InGaZnO4 [P2/m], Al on Ga's site next to interstitial H, Ga and Zn ordered in rows, charge +1, C1 but nearly Cs symmetry, local vibrational mode: the 3rd highest of 4 by DFT (r2SCAN) (remark: may lie within the host's longitudinal optical band) => fraction of the mode's kinetic energy localized on the defect's Al atom 0.29, mode kinetic energy fraction on O at 1.80 Å from the defect Al atom (higher value of 2 such neighbors) 0.25, proportion of the vibrational mode's kinetic energy carried by an O neighbour 1.80 Å away from the Al of the defect (lesser share of 2 such neighbours) 0.20, fraction of the mode's kinetic energy localized on the defect's H atom 0.07
θ-CuAl₂ (101)[010] symmetric tilt grain boundary containing interstitial N, one solute per 0.92 nm² of boundary area by DFT-PBEsol (remark: not checked against measurements; a lower structure of the clean boundary exists) => Rice-Wang change in work of separation per solute atom, solute at its most stable site on either fracture surface (negative if embrittling) 0.51 eV
the second intermediate in the aqueous cleavage of the Ge-Ge bond of Ge(GeH3)(OH)2-GeH3 (a cluster model of germanium) by HF with acetic acid, 3 further explicit waters, etchant at 1 mol/L, its parts already together, associative path; at this point: with the bond broken and a new group on the center by B3LYP-D4/C-PCM => distance between the central Ge and the leaving Ge 4.078 Å, interatomic distance between Ge and F in the new bond 1.782 Å, angle of the new bond relative to the bond to the leaving group 150 deg
AlN, migration of the hydrogen interstitial, path: the lowest for long-range travel along one line, charge -1 by DFT (r2SCAN) (remark: not checked against measurements) => activation barrier for hopping 1.88 eV, migration volume (positive if pressure raises the barrier) 0.2 Å3, ∂Em/∂ε_biax in the (001) plane, tensile strain positive -201 meV/%, strain coefficient of the migration energy under uniaxial tension along [100] -72 meV/%
5-atom Co nanocluster on adsorbate-free beta-Si₃N₄(0001), lowest-energy isomer identified, without surface reaction by r²SCAN+rVV10 (remark: this method missed its lab check; the surface is metastable, as it has a lower form) => average adatom–adatom binding energy per atom of the cluster, isolated-adatom reference (positive = attractive) -0.14 eV, cluster binding energy per atom with respect to atoms in vacuum (> 0 if bound) 4.45 eV, energy required to break up into separate 3- and 2-atom clusters on the surface -0.19 eV
bixbyite In2O3 [Ia-3], Li on In's site, on the 24d site with 6 O neighbours at a mean 2.19 Å, with the pure elements as reservoirs by rev-vdW-DF2 with HSE06 band edges (remark: not checked against measurements) => formation energy with the Fermi level at midgap 2.95 eV, favoured charge state with the Fermi energy at the middle of the band gap 0.00 e
sinoite (N₂OSi₂), nitrogen on the oxygen site, charge +1, spin 1, about Cs symmetry, nucleus: Si with 4 N at 1.69 to 1.77 Å, 1.77 Å from the atom with the most spin, mean of 2 alike by DD-PBE0 on HSE06 geometries (remark: HSE06, which gave the structure, may spread the hole too far) => Voronoi spin population of the atom -0.016 electrons
reaction ring-C6* → chain-C6* on Si-terminated MnP-type RhSi(011) (axes b < a < c), chain-C6: a chain of bare carbon atoms, ring-C6: a ring of bare carbon atoms by harmonic transition-state theory on r²SCAN+rVV10//rev-vdW-DF2 (remark: the same calculation in rev-vdW-DF2 missed its lab check on barriers) => log10 kf(200 °C) in s⁻¹ 7.2, log10 kf(300 °C) in s⁻¹ 8.3, log10 kf(400 °C) in s⁻¹ 9.1, log₁₀ of the backward rate constant kb (s⁻¹) at 300 °C -1.2
Sb interstitial in a-Si₂N₂O, charge: 0, configurational average over supercells by PBEsol on r²SCAN geometries (remark: not checked against measurements; a learned potential made the glass; the guest binds to a flaw of the glass in some cells) => Em for migration 10 Å away from the lowest-energy site 3.53 eV
antipolar orthorhombic (Pbca) Hf0.5Zr0.5O2 with Si on 6.25% of the cation sites, clamped to the polar phase's (111) plane at +3% biaxial strain, in its own lowest orientation, one quasi-random Hf15Zr15Si2O64 cell by r²SCAN+rVV10 => cell volume divided by the number of cation sites 34.23 Å3, mean in-plane stress (tensile positive) 11.0 GPa
F-atom loss on electron ionization of gaseous BHFCl (products: BHCl⁺ + F + 2 e⁻) by B2GP-PLYP-D3(BJ)//ωB97X-D3(BJ) (remark: not checked against measurements) => reaction threshold energy from thermochemistry at 0 K 14.69 eV
third transition state in the aqueous cleavage of the Si-C bond of Si(OH)3-C≡CH (a cluster model of a low-k film, as made or after a plasma) by F⁻, 3 further explicit waters, etchant at 1 mol/L, associative path; at this point: 2 H transfers by ωB97M-V/SMD//B3LYP-D4 => q_IAO(central Si) 1.99 e, IAO-derived partial atomic charge on the C being displaced -0.45 e
transition state of the gas-phase reaction Ru(tmm)(CO)2 + Si(NH2)(OSiH3)3 → RuH(NHSi(OSiH3)3)(tmm)(CO)2, singlet path; second reactant: a molecular model of an amino group on oxide; surface modeled: silicon oxynitride; tmm: trimethylenemethane by ωB97X-D3(BJ) => abs(ν_imag) 733 cm-1, d(C–H) of the additional bond between the reactants 1.82 Å, Mayer bond order of the additional C–H bond between the two reactants 0.18, Σq_Hirshfeld (atoms of reactant 1) 0.30 e
pair of neutral Cr and Ta atoms in vacuum, lowest electronic state found, head-on collision, vs. center-of-mass energy by scalar-relativistic CCSD(T) (remark: not checked against measurements) => closest-approach distance at 300 eV 0.832 Å, closest-approach distance at 1000 eV 0.626 Å, closest-approach distance at 3000 eV 0.4518 Å
glassy Ga₂O₃, H atom (neighbours Ga at 1.71 Å (which has 4 O), Ga at 1.92 Å (3 O), Ga at 2.02 Å (5 O); nearest O at 2.31 and 2.40 Å) at an O vacancy holding one H (charge 0; as H on metal; the missing O was bonded to 4 Ga; nearest metals Ga at 1.6 Å, Ga at 2.0 Å, Ga at 2.2 Å, Ga at 2.2 Å and Ga at 3.3 Å) by HSE06 on r²SCAN geometries (remark: not checked against measurements; a learned potential made the glass; it may ionize in a larger cell; this form is never the stable one in HSE06) => ¹H isotropic hyperfine coupling constant 80 MHz, smallest-magnitude principal value of the ¹H hyperfine tensor 69.0 MHz, principal value of A(¹H) with the second-largest magnitude 71.0 MHz, ¹H hyperfine coupling tensor principal component (largest in magnitude) 100 MHz
Nb2N [P-31m], Cu on Nb's site by optB86b-vdW on r²SCAN geometries (remark: not checked against measurements) => solution energy of Cu relative to bulk Cu and bulk Nb 2.62 eV
Al [#225], self-supporting film (orientation (111), thickness 0.69 nm), 3-atomic-layer slab, ordered Cl adsorption on the top side at a coverage of 7.3 × 10¹⁴ atoms/cm² by RPBE on rescaled r²SCAN geometries (remark: partly reconstructed from the ideal cut) => Fermi-level DOS normalized per conductor atom 0.479 states/(eV atom)
4H-CSi, complex formed by a carbon-site vacancy and a carbon-site vacancy, C(k) and C(k) sites, total magnetization 1 μ_B (q = -1) and 0 μ_B (q = -2) by hybrid DFT (HSE06) (remark: such values missed their lab check) => full width at half maximum of the emission band at 0 K for hole capture at charge -2 0.35 eV
38.2°[111] (0 1 -1)/(-5 8 -3) ATGB in fcc Ir by PBEsol + SOC + Landauer transport (remark: the same calculation in r2SCAN missed its lab check) => specific resistance (resistance × area) 0.729 fΩ m², mean electron reflectivity seen from the (0 1 -1) grain 58.5 %, mean electron reflectivity seen from the (-5 8 -3) grain 58.1 %, G/A (Landauer) 0.7994 ×10¹⁵ S/m²
gas-phase dissociation TaMeCl2⁻ → TaMeCl + Cl⁻ by ωB97M-V//ωB97X-D3(BJ) (remark: not checked against measurements; a ground state's spin is unsure) => ΔE_diss(0 K) 2.71 eV
near-interface oxygen vacancy in a-HfO₂/a-Al₂O₃, interface 2, depth 1.0 Å into a-Al₂O₃, CN(Al) = 2, CN(Hf) = 1 by HISS (remark: one site in one model; a metastable level in HSE06; not converged with the cell's size; a lower structure may be missing; the same calculation in HSE06 missed its lab check) => (+2/+1) charge transition level above the VBM of amorphous HfO₂ 4.81 eV
A-La₂O₃, hydrogen interstitial, lowest-energy structure on the migration pathway by hybrid DFT (HSE06) (remark: a rival form or path lies close; not checked against measurements) => lowest eigenvalue of the elastic dipole tensor in charge state +1, with the Fermi level at the VBM (positive for lattice expansion) 1.7 eV, intermediate principal component of the defect elastic dipole in charge state +1, Fermi energy at the valence-band maximum, positive for a defect that expands the host 4.7 eV, maximum eigenvalue of the elastic dipole tensor Pij for q = +1 and EF = E_VBM (positive = expansive) 8.5 eV
amorphous indium gallium zinc oxide with an atomic ratio of In:Ga:Zn = 1:3:2, In atom (neighbours O at 2.10, 2.11, 2.17, 2.17, 2.26 and 2.29 Å; nearest metal Ga at 2.93 Å; 5.03 Å from the defect) at an O vacancy holding one H (charge 0; as H on metal; the missing O was bonded to 1 In, 1 Ga and 1 Zn; nearest metals Zn at 1.8 Å, Ga at 1.8 Å, In at 2.5 Å, Ga at 3.1 Å and Zn at 3.2 Å) by DFT (r2SCAN) (remark: not checked against measurements; a learned potential made the glass; this method's Ga and In couplings were 30 to 70% too small in two measured radicals; the isotropic part lacks core polarization; this form is never the stable one in HSE06) => ¹¹⁵In hyperfine tensor average (Axx + Ayy + Azz)/3 114 MHz, ¹¹⁵In A-tensor principal value (smallest by absolute value) 111 MHz, ¹¹⁵In hyperfine interaction along the principal axis of second-strongest coupling 111 MHz, principal ¹¹⁵In hyperfine coupling constant of greatest magnitude 120 MHz
OH⁻-mediated Ge–Ge scission of Ge(SiH₃)₂(OH)-GeH₃ (a cluster representing SiGe) in aqueous medium, with 3 extra explicit water molecules and 1 M etchant, via an associative route by LC-ωPBE-D3(BJ)/SMD//B3LYP-D4 (remark: this method missed its lab check; the change with temperature is unreliable; ωB97M-V's barriers for Ge and SiGe are far above those from measured etch rates) => decadic logarithm of the Eyring–Polanyi rate per bond in s⁻¹ at 80 °C with etchant at 1 mol dm⁻³ -5.0
gas-phase dissociative ionization e⁻ + 4-NCC6H4NH2 → C6H6N (SMILES Nc1cc[c]cc1) + CN⁺ + 2 e⁻, parent molecule: 4-aminobenzonitrile by CCSD(T)//ωB97X-D3(BJ) => reaction threshold energy from thermochemistry at 0 K 19.85 eV
amorphous H₁₂Si₁₀₈ (a-Si:H, 10 at.% H), one N2 molecule by transition-state theory on r²SCAN+rVV10 (remark: not checked against measurements; a learned potential made the glass; for the intact gas, which may also react with the glass; may be too low, as a cell with no path isn't counted; uncertain by an order of magnitude or more; a real film may be far more permeable; in some cells the gas is partly an ion, which semilocal DFT favours) => base-10 logarithm of the dilute-gas permeability P in mol/(m s Pa) at 25 °C, median across 3 cells -59.5, base-10 logarithm of the dilute-gas permeability P in mol/(m s Pa) at 200 °C, median across 3 cells -43.2, base-10 logarithm of the dilute-gas permeability P in mol/(m s Pa) at 400 °C, median across 3 cells -35.0
polar orthorhombic (Pca21) ZrO₂ with Ga on 12.5% of the cation sites and F on 6.25% of the anion sites, stress-free, Zr₂₈Ga₄O₆₀F₄ SQS supercell, one configuration by r²SCAN+rVV10 => effective coordination number of F 2.5, mean interatomic distance from F to its bonded neighbors 2.203 Å
dimerized Si(100) (2×1) with a single F chemisorbed on every dimer atom, one impact of a neutral 25 eV Ar atom, incident along the normal, aimed at a point 0.1 Å from the highest Si atom, on a line that passes 0.59 Å from F 1.5 Å above the top and 0.10 Å from Si at the top, slab at 0 K, depths below the host's highest atom, negative above it by r²SCAN molecular dynamics (remark: one trajectory, not a mean) => distance of the incident particle from the nearest target atom 1.2 fs into the simulation 3.23 Å, distance of the incident particle from the nearest target atom 7.1 fs into the simulation 2.59 Å, distance of the incident particle from the nearest target atom 13.1 fs into the simulation 1.99 Å, distance of the incident particle from the nearest target atom 19.7 fs into the simulation 1.59 Å, distance of the incident particle from the nearest target atom 21.3 fs into the simulation 1.59 Å, distance of the incident particle from the nearest target atom 30.3 fs into the simulation 2.28 Å
amorphous SiO2 with 2.1 OSiMe3 and 2.1 OH per nm², surface Si atom (bonded to O and 2 C, and to O of the adsorbate; 1.6 Å below the adsorbate-free surface's top heavy atom) beside reacted RuO4 (turned into CH3O4Ru (with CH3 from the slab, on Si)), adsorbed at a surface density of 0.69 × 10¹⁴ per cm² by r²SCAN+rVV10 (remark: one small patch, and a learned potential made the glass; the surface is metastable, as it has a lower form; other products may be lower) => r(Si-O) 1.64 Å, smallest bonded Si–C distance 1.84 Å, largest bond length d(Si–C) 1.85 Å, surface–adsorbate Si–O bond length 1.67 Å
gas-phase reaction Al(CH3CH(CH2)CH3)2(CH3O) → Al(CH3CH(CH2)CH3)(CH3O)(CH3) + CH3CHCH2 by PBE0-D3(BJ) => imaginary frequency of the transition state (magnitude) 459 cm-1, r‡(C–C), breaking bond 2.144 Å, dTS(Al-C), breaking bond 2.023 Å, r(Al···C) of the newly forming bond in the transition structure 2.103 Å
clean (110)-oriented RuAl surface, Cl atom (in ClGe; bonded to Ge) of reacted GeCl4 (split into ClGe (on Ru) and 3 × Cl (on Al and Ru)), adsorbed at a surface density of 1.00 × 10¹⁴ per cm² by r²SCAN ΔSCF on r²SCAN+rVV10 geometries (remark: its lab check passed, but had no case like this; other products may be lower; a charge-transfer final state, so the main line may lie higher) => Cl 2p3/2 BE (vs. EF, one-point calibration to experiment) 198.42 eV
decomposition of chemisorbed or physisorbed AlClI₃ to surface-bound AlI₃ and Cl on Al/Ir-terminated IrAl(110) by RPBE//rev-vdW-DF2 (remark: this method puts whole depositions too far uphill; a bond is so stretched that an adsorbate may be little more than its pieces) => reaction energy relative to isolated adsorbed species, without coadsorbate interactions 0.14 eV